Simulation summary

The Ga_{Si}-B_{C} complex in 4H-silicon carbide (4H polytype, charge -1, spin 1/2, on the hexagonal site of Si and the quasi-cubic site of C, about Cs symmetry, nucleus: Ga with 3 C at 1.98 Å and 1 B at 2.12 Å, part of the defect, 2.12 Å from the atom with the most spin) was studied in HSE06 hybrid DFT (remark: the isotropic part lacks core polarization), where its ⁶⁹Ga principal hyperfine coupling constant (smallest in magnitude) equals 6.91 MHz, its gallium-69 hyperfine parameter along the principal axis of second-strongest coupling equals 7.41 MHz and its ⁶⁹Ga principal hyperfine coupling constant (largest in magnitude) equals 240 MHz.

Within HSE06 hybrid DFT, the Sc_{Ga}-Fe_{Ga} complex in wurtzite gallium(III) nitride (P6_3mc) (charge 0, spin 5/2, about C1 symmetry, nucleus: Ga with 4 N at 1.94 to 1.95 Å, 3.21 Å from the atom with the most spin) (remark: the isotropic part lacks core polarization) is found to have a ⁶⁹Ga principal hyperfine coupling constant (smallest in magnitude) of 5.40 MHz, a gallium-69 hyperfine parameter along the principal axis of second-strongest coupling of 6.04 MHz and a ⁶⁹Ga principal hyperfine coupling constant (largest in magnitude) of 8.74 MHz.

Within HSE06 hybrid DFT, the point defect Cd_{Ga} in monoclinic gallia (charge +1, spin 1, on the Ga site with 6 O at a mean 2.00 Å, about Cs symmetry, nucleus: Ga with 4 O at 1.82 to 1.88 Å, 1.88 Å from the atom with the most spin, mean of 2 alike) (remark: the isotropic part lacks core polarization) is found to have a ⁶⁹Ga principal hyperfine coupling constant (smallest in magnitude) of -28.5 MHz, a gallium-69 hyperfine parameter along the principal axis of second-strongest coupling of -30.7 MHz and a ⁶⁹Ga principal hyperfine coupling constant (largest in magnitude) of -30.8 MHz.

The point defect Au_{Ga} in zinc blende gallium(III) phosphide (F-43m) (charge +1, spin 3/2, about Td symmetry, nucleus: Ga with 4 P at 2.36 Å, 7.7 Å from the atom with the most spin, mean of 12 alike) was studied in HSE06 hybrid DFT (remark: the ground state is unsure; the isotropic part lacks core polarization), where its ⁶⁹Ga principal hyperfine coupling constant (smallest in magnitude) equals 0.04 MHz, its gallium-69 hyperfine parameter along the principal axis of second-strongest coupling equals 0.05 MHz and its ⁶⁹Ga principal hyperfine coupling constant (largest in magnitude) equals 1.94 MHz.